{"formula": "Ca2Ag", "sg": "P-62m", "xc": "SCAN", "remark": "doubtful: it includes the strain energy of another functional's geometry", "formation energy per atom [eV atom⁻¹]": -0.28}
{"formula": "manganese mononitride", "sg": "I4/mmm", "case": "biaxial ε_∥ = +1%, (001) plane", "xc": "DFT-LDA", "net spin moment [μB per atom]": 0.00}
{"formula": "BaRu2SbP", "sg": "I4mm", "case": "in the unit cell of BaRu2AsP", "xc": "hybrid DFT (HSE06)", "computed E_gap [eV]": 0.00}
{"formula": "wurtzite beryllium oxide", "xc": "PBEsol+D3(BJ)", "remark": "doubtful: it includes the strain energy of another functional's geometry", "E − E(P42/mnm) [meV/atom]": -45.94}
{"formula": "CaMgV4O10", "sg": "Amm2", "xc": "vdW-DF-cx", "remark": "doubtful: it includes the strain energy of another functional's geometry", "formation energy per atom [eV atom⁻¹]": -2.65}
{"formula": "wurtzite-stannite Cu2HgGeS4", "sg": "Pmn21", "case": "pressurized to 4 GPa", "xc": "AK13", "computed lowest direct band-gap energy E_dir [eV]": 0.943, "experimental value": "Cu2HgGeS4 (high-temperature orthorhombic, Pmn21) at ambient pressure: band gap 1.6 eV"}
{"formula": "Ir2PtNi intermetallic", "sg": "Cmcm", "xc": "DFT (r2SCAN)", "volume per atom [Å^3/atom]": 13.7}
{"formula": "Mo2TaNbAs6", "sg": "Cm", "xc": "DFT (PBEsol)", "DOS within ~0.2 eV of E_F [states/eV per atom]": 0.470}
{"formula": "TaMoRu2Ni2Si6", "sg": "Cm", "xc": "PET-OMAD-S (machine-learned potential)", "volume per atom [Å^3/atom]": 14.6}
{"formula": "InSnCrCl6", "sg": "P3", "case": "+3% shear strain between [1-100] and [11-20]", "xc": "r²SCAN+rVV10", "net spin moment [μB per atom]": 0.33}
{"formula": "gold indium phosphide AuIn4P2", "sg": "C2/m", "case": "in the unit cell of AuSn4P2", "xc": "DFT (r2SCAN)", "computed E_gap [eV]": 0.00}
{"formula": "In5BAs4Sb2", "sg": "P3m1", "xc": "HISS", "computed E_gap [eV]": 0.00}
{"formula": "Ir21B6Sn2", "sg": "Fm-3m", "xc": "MGGAC", "DOS within ~0.4 eV of E_F [states/eV per atom]": 0.616}
{"formula": "SrNiHgGa2 intermetallic", "sg": "P4/mmm", "xc": "PBEsol+DMFT", "computed E_gap [eV]": 0.00}
{"formula": "ordered CdGe0.5Si0.5N2", "sg": "I-42m", "case": "biaxial ε_∥ = +3%, (001) plane", "xc": "DFT (PBEsol)", "computed E_gap [eV]": 0.39}
{"formula": "C7H8Cl2O4", "sg": "C2", "case": "pressurized to 2 GPa", "xc": "HSE06+D3", "maximum first-shell bond length around chlorine [angstrom]": 1.747, "volume strain ε_V [%]": -11.72}